Simulation summary

Crystal, Case, Method, Remark, BE(O 1s) relative to E_vac of the surface prior to adsorption (single-line experimental calibration) [eV], Oxygen 1s core-electron binding energy shift (ΔCEBE) from the same level in the substrate [eV]
α-cristobalite SiO2(101) surface with 4.9 single silanol groups per nm², "O atom (in ClH3MoO3; bonded to H and Mo; accepting an H bond from O; one of 2 alike) of the adsorbed product of the step O-MoCl2(OH)2* + H2O → O-MoCl(OH)3* + HCl (earlier: MoCl5 binds at O-H and loses Cl as HCl, then H2O replaces the grafted group's Cl with OH, releasing HCl (twice)), coverage 0.61 per nm²", PBEsol ΔSCF on r2SCAN+rVV10 geometries, "its lab check passed, but had no case like this; the product may have lower forms", 537.37, -0.57